First-principles data

- La2FeNiSi2 [P4/nmm]: DFT-r2SCAN mean atomic volume 20 A^3/atom
- ZnHf₂O₅ [Cc]: DFT-r2SCAN theoretical band gap E_g 2.3 eV
- Ba₂WS₅ [P2₁2₁2₁]: DFT-r2SCAN formation enthalpy -1.5 eV atom⁻¹
- YGa₃N₄ [P3m1]: DFT-r2SCAN crystal density 5.92 g/cm3, energy relative to competing phases 139 meV/atom, E_coh per atom 4.81 eV atom⁻¹
- YNiB [P6₃/mmc], no spin: DFT-r2SCAN mean atomic volume 15 A^3/atom
- La4Cu3MoO12 [P21/m]: r2SCAN+DMFT at 600 K, paramagnetic largest instantaneous local magnetic moment along one axis from DMFT 0.94 Bohr magnetons, DMFT long-time local moment along one axis in the paramagnetic state, maximum over sites 0.84 Bohr magnetons
- (011̄1)-oriented V₃Mn₄C₅ surface [P3̄m1]: DFT-r2SCAN surface energy σ 1.9 J/m2
- MnZn2Ga2P4 [Cm]: r2SCAN+rVV10 formation enthalpy -0.4 eV atom⁻¹